First-principles data

At the rev-vdW-DF2 level, the reaction MoCp(CO)2(NO)* → MoCp(CO)2* + NO* on Mo(110) precovered with 9.1 CO per nm² (simulation cell of 1.75 nm² in the surface plane) (remark: the barrier may be too high, as the path starts above the reactants' lowest state; the saddle has no imaginary mode on a rigid slab; a lower path, on which other bonds change too, may exist) shows a Mo-O distance in the transition state (breaking bond) of 2.70 Å, a net Bader charge on the adsorbate in the transition state of -2.36 e and a zero-point correction to the forward barrier of -0.07 eV.
According to rev-vdW-DF2, the formation of Mo(NH)(CO)3* and CO* from Mo(NH)(CO)4* on the Mo/N-terminated (001) facet of β-phase Mo2N (remark: an earlier saddle may be higher) has a Mo-O distance in the transition state (breaking bond) of 3.31 Å, a magnitude of the transition state's imaginary frequency (rigid slab) of 82 cm-1, a net Bader charge on the adsorbate in the transition state of -3.20 e and a zero-point correction to the forward barrier of -0.05 eV.